bare W(110), surface W atom (bonded to 10 W, and to 2 C of the adsorbate; 0.1 Å above the adsorbate-free surface's top heavy atom) beside intact adsorbed pyrrole, coverage 0.88 per nm² | RPBE ΔSCF on r2SCAN+rVV10 geometries (remark: its lab check passed, but had no case like this) | W 4f7/2 core-level binding energy relative to EF (calibrated against one experimental peak): 31.49 eV | W 4f7/2 relative binding energy (substrate line set to zero): 0.09 eV
the reaction CCCC* → CCC* + C* on Mo(321) | r2SCAN+rVV10//rev-vdW-DF2 (remark: not checked against measurements) | ΔEr (each adsorbed species calculated separately): -0.30 eV